Computed values

TASK gives the (100) surface of CaMgSi2P4 [I-4] (15.8 Å film) a theoretical lowest direct bandgap of 1.274 eV. HSE12s gives a (110)-oriented surface of TaGaO₄ [C2/m] (10.8 Å thick film) a theoretical lowest direct bandgap of 5.682 eV. DFT-r2SCAN predicts that SnCdPb₃Te₅ [Cm] has a theoretical lowest direct bandgap of 0.863 eV. DFT-HSE06 gives a (010)-oriented surface of Be₂MgTe₃ [Cc] (6.3 Å thick film) a theoretical lowest direct bandgap of 2.685 eV. DFT (LDA) predicts that ScSe₂ [P1̄] has a theoretical lowest direct bandgap of 1.433 eV. DFT-HSE06 predicts that a (010)-oriented surface of KCsC₂ [Pnma] (14.6 Å thick film) has a theoretical lowest direct bandgap of 3.400 eV. r²SCAN-L predicts that InGeO3 [P-31m] has a theoretical lowest direct bandgap of 1.901 eV. rev-vdW-DF2 predicts that MgPb4Se5 [C2/m] has a theoretical lowest direct bandgap of 0.823 eV. HSE12s gives a 2D form of Nb₃SBr₇ [P3m1] (2 monolayers) a theoretical lowest direct bandgap of 0.715 eV. DFT-HSE06 predicts that a (010)-oriented surface of AlGaB₂P₄ [Cm] (7.0 Å thick film) has a theoretical lowest direct bandgap of 1.693 eV. DFT-HSE06 gives a (010)-oriented surface of Pb₂Cs₂STe₂ [C2/m] (5.2 Å thick film) a theoretical lowest direct bandgap of 2.306 eV. DFT-HSE06 gives a (001)-oriented surface of SiSn [P4₃22] (7.4 Å slab, dangling bonds saturated with H) a theoretical lowest direct bandgap of 2.248 eV. DFT-HSE06 predicts that CaGeO₃ [C2/c] has a theoretical lowest direct bandgap of 5.066 eV. HSE12 gives a (101̄1)-oriented film of HfRb₂Cl₆ (approximately 12 Å thick, {111} in cubic notation, with cesium replacing the outermost rubidium) a theoretical lowest direct bandgap of 6.001 eV. DFT (LDA) gives a (112̄0)-oriented surface of wurtsalt ZrZnN₂ [P3m1] (4.9 Å thick film) a theoretical lowest direct bandgap of 1.736 eV. DFT (LDA) gives a sheet of AsSeCl [C2/m] (2 layers) a theoretical lowest direct bandgap of 1.255 eV. Experiment gives PdS (P42/m) a band gap of 1.6 eV (approximate, n-type). DFT (LDA) predicts that a (101)-oriented surface of PdS [P4₂/mmc] (12.1 Å thick film) (remark: doubtful: the gap is so narrow that the bands may be crossed or inverted) has a theoretical lowest direct bandgap of 0.074 eV. DFT-HSE06 gives a (110)-oriented film of In₂Cs₂As₂S (approximately 12 Å thick, indexed in the ordered unit cell, with Rb on the outermost Cs sites) a theoretical lowest direct bandgap of 1.829 eV. DFT (LDA) predicts that a (112̄0)-oriented surface of Zr₂N₂Te [P6₃/mmc] (3.7 Å thick film) has a theoretical lowest direct bandgap of 0.830 eV. HISS predicts that a (001)-oriented surface of BiCa₂F [P2₁/c] (6.9 Å thick film) has a theoretical lowest direct bandgap of 1.671 eV. DFT-HSE06 gives the (11-20) surface of In2Ga2AsSb3 [P3m1] (8.8 Å film) a theoretical lowest direct bandgap of 1.508 eV. DFT-HSE06 predicts that the (100) surface of KLiMgO2 [C2/m] (9.3 Å film) has a theoretical lowest direct bandgap of 4.095 eV. BLYP predicts that the (11-20) surface of CaSnO3 [R-3] (11.0 Å film) has a theoretical lowest direct bandgap of 2.409 eV. DFT-HSE06 gives a (101)-oriented surface of OsRb₂O₄ [I4̄2m] (10.2 Å thick film) a theoretical lowest direct bandgap of 2.592 eV.